First-principles data

r²SCAN molecular dynamics run on pristine Mo(110) after an uptake of 1.2 S atoms nm⁻², recoil ejection of Mo from the surface, kick along the outward normal to Mo, 10 Mo-Mo and 1 Mo-S bonds to the surface, 1.66 Å below the highest atom, 0.84 nm² cell at 0 K, one trajectory at 7.748 eV recoil finished: out-of-plane kinetic energy of the molybdenum atom at 14.56 fs = 6.82 eV, out-of-plane kinetic energy of the molybdenum atom at 27.2 fs = 5.57 eV, out-of-plane kinetic energy of the molybdenum atom at 44.22 fs = 4.27 eV, out-of-plane kinetic energy of the molybdenum atom at 63.65 fs = 3.17 eV, out-of-plane kinetic energy of the molybdenum atom at 82.48 fs = 2.27 eV, out-of-plane kinetic energy of the molybdenum atom at 112.13 fs = 1.33 eV